First-principles data

r2SCAN predicts that CaCu₂O₄ (calcium copper oxide) in I4₁/a (remark: no self-trapped carrier was found) has a self-trapping energy of the electron polaron of 0.00 eV and an energy gain from electron self-localization on a metal or metalloid atom of 0.00 eV.
r2SCAN+rVV10 gives Ba9In3O2 in P-3m1 a heat of formation of -1.10 eV/atom.
r2SCAN predicts that a (100) slab of FeIrO₄ (iron iridium oxide) in I4₁md has a work function of 6.31 eV.
r2SCAN predicts that a (101) slab of Sn₈ScFe₇Cu₁₆Se₃₂ in I4̄2m has a surface energy γ of 0.48 J m-2.